Simulation summary

Q: What does PBEsol on HSE06 geometries give for an interstitial nickel atom in wurtzite GaN (charge +1, spin 1/2, about Cs symmetry, nucleus: Ga with 4 N at 1.93 to 1.95 Å, 3.84 Å from the atom with the most spin) (remark: the isotropic part lacks core polarization)?
A: The isotropic hyperfine parameter a(⁶⁹Ga) is -15.3 MHz and the Ga-69 dipolar hyperfine constant A_dip (A∥ = A_iso + 2A_dip) is -0.81 MHz.

Q: What does DFT-HSE06 give for a nitrogen atom occupying an oxygen lattice site adjacent to a nitrogen atom occupying an oxygen lattice site in monoclinic Ga2O3 (charge +1, spin 1/2, on the O site with 3 Ga at a mean 1.87 Å and the O site with 3 Ga at a mean 1.87 Å, about C2h symmetry, nucleus: Ga with 3 O at 1.82 to 1.87 Å and 1 N at 1.97 Å, 1.97 Å from the atom with the most spin, mean of 4 alike) (remark: this charge is never the stable one; the isotropic part lacks core polarization)?
A: The isotropic hyperfine parameter a(⁶⁹Ga) is -9.10 MHz and the Ga-69 dipolar hyperfine constant A_dip (A∥ = A_iso + 2A_dip) is 5.97 MHz.